W3TaSi8 [Cmmm, #65] by MACE-MPA-0 (machine-learned potential) (remark: without LO-TO splitting) -> highest-frequency Γ mode without LO–TO splitting 406 1/cm
Rb2CdSiTe4 [I-42m, #121] by PET-OMAD-S (machine-learned potential) (remark: without LO-TO splitting) -> highest-frequency Γ mode without LO–TO splitting 336 1/cm
ordered PbSnSe0.25Te1.75 [R3m, #160] by MACE-MPA-0 (machine-learned potential) (remark: without LO-TO splitting) -> highest-frequency Γ mode without LO–TO splitting 147 1/cm
Pb4ZnSeTe4 [Cm] by PET-MAD-S 1.6 (machine-learned potential) (remark: without LO-TO splitting) -> highest-frequency Γ mode without LO–TO splitting 183 1/cm
C5H4N2O2 [P2_1/m, #11], at p = 1 GPa by r²SCAN+D3(BJ) (remark: without LO-TO splitting) -> highest-frequency Γ mode without LO–TO splitting 3272 1/cm
Mg4Hg2SeTe5 [Cm, #8] by MACE-MPA-0 (machine-learned potential) (remark: without LO-TO splitting) -> highest-frequency Γ mode without LO–TO splitting 265 1/cm
MoCo5Al2 [R-3m] by PBEsol (remark: doubtful; without LO-TO splitting) -> highest-frequency Γ mode without LO–TO splitting 349 1/cm
Sc2LiGa2 [P4/mbm, #127] by SevenNet-l3i5 (machine-learned potential) (remark: doubtful: it relaxed to a cell whose proportions differ from the given one's by over 8%; without LO-TO splitting) -> highest-frequency Γ mode without LO–TO splitting 254 1/cm
CH6F6N3As [R-3m, #166], at p = 6 GPa by r²SCAN+D3(BJ) (remark: without LO-TO splitting) -> highest-frequency Γ mode without LO–TO splitting 3735 1/cm
K2AgCuTe2 [P-6m2, #187] by SevenNet-0 (machine-learned potential) (remark: without LO-TO splitting) -> highest-frequency Γ mode without LO–TO splitting 164 1/cm
VCrNi12In2 [I4/mmm, #139] by PET-OMat-S (machine-learned potential) (remark: without LO-TO splitting) -> highest-frequency Γ mode without LO–TO splitting 284 1/cm
ordered Cd0.75Zn0.25S0.75Te0.25 [P3m1, #156] by PBEsol (remark: without LO-TO splitting) -> highest-frequency Γ mode without LO–TO splitting 316 1/cm
MgZn2S2Se [I4mm, #107] by PET-OMAD-S (machine-learned potential) (remark: without LO-TO splitting) -> highest-frequency Γ mode without LO–TO splitting 303 1/cm
Pb2Zn3S2Se3 [Imm2] by PET-OMat-S (machine-learned potential) (remark: without LO-TO splitting) -> highest-frequency Γ mode without LO–TO splitting 274 1/cm
Ru4CuPt3Al8 [I4/mmm] by PET-OMat-S (machine-learned potential) (remark: without LO-TO splitting) -> highest-frequency Γ mode without LO–TO splitting 402 1/cm
Au8Zn2Cd [C2/m] by MACE-MPA-0 (machine-learned potential) (remark: without LO-TO splitting) -> highest-frequency Γ mode without LO–TO splitting 147 1/cm